formula; space group; system; theory; result
Ir₄Ru₅; I4/mmm, no. 139; -; mBEEF; mean density of states in a window of roughly ±0.2 eV centred on EF 0.970 states/eV per atom
Al₅Co₂Ni₂Ru; P4mm, no. 99; ε_[001] = -3%, uniaxial; PBEsol; "mean density of states in a window of roughly ±0.2 eV centred on EF 0.422 states/eV per atom; DOS spin polarization near EF -0.48 %; largest atomic spin magnetic moment 0.289 μB; E_strain 9.377 meV per atom; applied uniaxial stress (σ > 0 for tension) -8.746 GPa"
MoNbTe₄; Amm2, no. 38; -; HSE06; mean density of states in a window of roughly ±0.2 eV centred on EF 0.379 states/eV per atom
Al₅Fe₄Pd; P4/mmm, no. 123; -; MVS; "mean density of states in a window of roughly ±0.2 eV centred on EF 1.019 states/eV per atom; DOS spin polarization near EF -68.91 %; largest atomic spin magnetic moment 2.315 μB"
BaSrRhPb; R3m; on the lattice of BaSrRhGe; r2SCAN; "mean density of states in a window of roughly ±0.2 eV centred on EF 0.761 states/eV per atom; average vF 2.648 10⁵ m/s"
B2 RuV; Pm3̄m, no. 221; ε_[111] = +1.2%, uniaxial; SCAN; "mean density of states in a window of roughly ±0.2 eV centred on EF 1.502 states/eV per atom; average vF 3.259 10⁵ m/s; E_strain 0.674 meV per atom; applied uniaxial stress (σ > 0 for tension) 2.275 GPa"
NiPdSn8; C222; -; r²SCAN+rVV10; mean density of states in a window of roughly ±0.2 eV centred on EF 0.346 states/eV per atom
Mo3Ru2; R-3m; -; HISS; mean density of states in a window of roughly ±0.2 eV centred on EF 0.592 states/eV per atom